Simulation summary

| compound | symmetry | case | functional | result |
|---|---|---|---|---|
| tetragonal Tc₂Al | I4/mmm | -0.75% uniaxial deformation along [001] | GGA-PBEsol | density of states within about 0.2 eV of the Fermi energy 0.541 states/eV per atom; average vF 4.368 10⁵ m/s; strain energy per atom 0.463 meV atom⁻¹; tension-positive uniaxial stress -1.226 GPa |
| cubic Hf₃GeO₈ | P4̄3m | (111) plane strained biaxially by +2%, remaining dimensions unchanged | SevenNet-l3i5 (machine-learned potential) | strain energy per atom 13.18 meV atom⁻¹; half-trace of the in-plane stress tensor (compression negative) 9.239 GPa |
| TaNb4CN4 | Amm2 | at 12 GPa | r²SCAN | length of lattice vector a 2.844 angstrom; unit-cell parameter b 2.934 angstrom; c lattice constant 25.39 angstrom; ρ_calc 9.726 g/cm^3; mean NN distance 2.201 angstrom; minimum first-shell coordination distance d_min of N 2.175 angstrom |
| rhombohedral HgMnSSe | R3m | - | r²SCAN | net spin moment 0.7 μB per atom |
| TaS₂ | - | ultrathin sheet, in-plane strain: +0.75%, biaxial | GGA-PBEsol | mean NN distance 2.465 angstrom; height difference Δz between the highest and lowest atoms 3.052 angstrom; minimum first-shell coordination distance d_min of Ta 2.465 angstrom; maximum first-shell Ta–neighbour separation r_max 2.465 angstrom |
| monoclinic EuGaO₃ | C2/m | +0.8% uniaxial deformation along [100] | GGA-PBEsol | maximum first-shell Eu–neighbour separation r_max 2.410 angstrom; average Poisson strain -0.277 % |
| monoclinic KAuH₂O₂ | Pm | - | GGA-PBEsol | atomic volume 13 A^3/atom |
| rutile SnO2 | P42/mnm | +2% biaxial strain in the (001) plane | MACE-MPA-0 (machine-learned potential) | lowest ω_opt(Γ) (< 0 if imaginary) 127.6 1/cm |
| tetragonal ordered Sn₀.₅Si₀.₅O₂ | I4̄ | - | PW91 | computed Eg 3.3 eV |
| monoclinic Pt₃TeSSe₄ | Cm | - | GGA-PBEsol | atomic volume 20 A^3/atom |
| cubic perovskite PbMoO3 | Pm-3m | - | PBEsol+U | density of states within about 0.2 eV of the Fermi energy 0.407 states/eV per atom |
| orthorhombic AuIn₃ | Immm | - | GGA-PBEsol | formation energy per atom -0.1 eV/atom |
| tetragonal Cu₂CdZnO₄ | P4/mmm | - | MACE-MPA-0 (machine-learned potential) | B0 154 GPa |
| orthorhombic BaSrNi₄O₈ | Pmmn | - | PBE+U | atomic volume 13 A^3/atom |
| trigonal Ge₂As₂Te₅ | P3̄m1 | (0001) plane strained biaxially by +2.4%, remaining dimensions unchanged | r2SCAN+rVV10 | directionally averaged hole effective mass (harmonic mean) 0.182 m₀ |
| orthorhombic LiLaPbP₂ | Pmmm | +1.5% uniaxial deformation along [100] | revTPSS | density of states within about 0.2 eV of the Fermi energy 0.287 states/eV per atom |
| rhombohedral Li₃Fe₃NbO₈ | R3̄m | - | PW91 | density of states within about 0.4 eV of the Fermi energy 0.322 states/eV per atom; spin polarization ratio near the Fermi energy -78.26 %; highest spin magnetic moment among all atomic sites 3.860 Bohr magnetons |
| orthorhombic NbOS | Pmn2₁ | - | GGA-PBEsol | atomic volume 15 A^3/atom |
| rhombohedral ordered Sn₀.₃Si₀.₇ | R3m | (0001) in-plane biaxial strain of +1.5% | GFN1-xTB (tight binding) | atomic volume 26 A^3/atom |
| trigonal In₈WSSe₆ | P3m1 | under an applied pressure of 0.5 GPa | optB88-vdW | density of states within about 0.4 eV of the Fermi energy 0.270 states/eV per atom |
| rhombohedral Ti₈C₅ | R3̄m | - | RPBE | density of states within about 0.4 eV of the Fermi energy 0.505 states/eV per atom |
| tetragonal Co₆Zn₂BN | P4/mmm | - | MACE-MPA-0 (machine-learned potential) | lowest ω_opt(Γ) (< 0 if imaginary) 96.39 1/cm |
| orthorhombic ScNbO₄ | Cmmm | - | GGA-PBE | length of lattice vector a 6.701 angstrom; unit-cell parameter b 6.919 angstrom; c lattice constant 3.134 angstrom; ρ_calc 4.613 g/cm^3; mean NN distance 2.008 angstrom; minimum first-shell coordination distance d_min of Nb 1.967 angstrom |
| rhombohedral Li₃Ni₃TeO₈ | R3̄m | - | r²SCAN | net spin moment 0.3 μB per atom |